compound; symmetry; system; functional; remark; result
Pb5Sn3Te8; Cmmm; Na substituting for Pb (site 3 of 3), 1 in 10; MACE-MPA-0 (machine-learned potential); doubtful: the cells may differ in a second way, such as a distortion that only some of them made, so their differences needn't come from the stated change; energy of substitution -0.8 eV
Rb2CrF5; P4/mmm; -; r²SCAN; -; maximum local spin moment 2.522 Bohr magnetons
Ag5Al7; No. 6; neutral vacant silver site (Va_Ag) (site 2 of 5), 24-atom cell, Al-rich; r2SCAN+D3(BJ); -; ΔEf 0.7 eV
La2YNi (110) surface; No. 99; 4.9 Å film; GGA-PBEsol; -; work function Φ 2.8 eV